DFT results

Crystal  Theory  Theoretical electronic band gap [eV]
spinel In2ZnO4  HSE06  2.98